Simulation summary

Within DFT-r2SCAN, CrMoTa2N4 (space group No. 187) is found to have a unit cell dimension a of 2.843 Å and a c-axis lattice parameter of 11.30 Å.